With B3LYP-D3(BJ), we obtain for (HF)₃(H₂S)(NH₂F) a Δr_max(H–F) of 10.6 pm.